First-principles data

- gas-phase ion-pair formation e⁻ + NiF(dmap) → NiF⁻ + dmap⁺ (rearranged) + e⁻, dmap: 1-dimethylamino-2-propoxo: ωB97M-V//ωB97X-D3(BJ) (remark: not checked against measurements; a ground state's spin is unsure; an electronic state is unsure) reaction threshold energy from thermochemistry at 0 K 7.88 eV
- gas-phase dissociative ionization e⁻ + Nb(OEt)5 → Nb(OEt)4⁺ + OEt + 2 e⁻: B2GP-PLYP-D3(BJ)//ωB97X-D3(BJ) (remark: not checked against measurements; a structure keeps a stray imaginary mode) reaction threshold energy from thermochemistry at 0 K 8.59 eV
- the gas-phase dissociative ionization e⁻ + Mg(NHMe)2 → Mg(NHMe)⁺ + NHMe + 2 e⁻: CCSD(T)//ωB97X-D3(BJ) (remark: not checked against measurements) reaction threshold energy from thermochemistry at 0 K 10.24 eV
- electron-attachment-induced cleavage of vapor-phase GeHCl<sub>2</sub> into neutral GeCl<sub>2</sub> and the atomic hydrogen anion: r2SCAN-D4//ωB97X-D3(BJ) (remark: not checked against measurements) reaction threshold energy from thermochemistry at 0 K 0.72 eV
- dissociative electron capture by gaseous HfCl<sub>4</sub>(AsH<sub>3</sub>) to give HfCl<sub>3</sub>(AsH<sub>3</sub>)⁻ and atomic chlorine: r2SCAN-D4//ωB97X-D3(BJ) (remark: not checked against measurements; a ground state's spin is unsure) reaction threshold energy from thermochemistry at 0 K 4.15 eV
- the gas-phase dissociative ionization e⁻ + AlH2(CF3) → AlH(CF3) + H⁺ + 2 e⁻: PBE0-D3(BJ)//ωB97X-D3(BJ) (remark: not checked against measurements) reaction threshold energy from thermochemistry at 0 K 17.00 eV
- H⁺ fragment ion production via e⁻ + BH<sub>2</sub>I → BHI + H⁺ + 2e⁻ in the gas phase: CCSD(T)//ωB97X-D3(BJ) (remark: not checked against measurements) reaction threshold energy from thermochemistry at 0 K 17.99 eV
- dissociative electron capture by gaseous GaCl(AsH<sub>3</sub>) to give Ga(AsH<sub>3</sub>)⁻ and atomic chlorine: CCSD(T)//ωB97X-D3(BJ) (remark: not checked against measurements) reaction threshold energy from thermochemistry at 0 K 4.28 eV